Simulation summary

Q: What does r²SCAN ΔSCF on r²SCAN+rVV10 geometries give for a C atom (in C6H18HfN3; bonded to 3 H and N; one of 6 alike) of the adsorbed product of the step O-H* + Hf(NMe2)4 → O-Hf(NMe2)3* + HNMe2 on amorphous HfO2 with 6.7 OH per nm² (coverage 0.84 per nm²) (remark: not checked against measurements; one small patch, and a learned potential made the glass; the product may have lower forms)?
A: The core-level shift of C 1s, referenced to C bonded to 3 H and N in isolated Hf(NMe2)4, mean of 8 such atoms is -0.72 eV, the initial-state effect on the C 1s CLBE shift, referenced to C bonded to 3 H and N in Hf(NMe2)4 vapor, mean over 8 such atoms is -0.01 eV and the screening (final-state) component of the C 1s XPS shift relative to the 8-atom average for C bonded to 3 H and N in free Hf[N(CH3)2]4 molecules is -0.71 eV.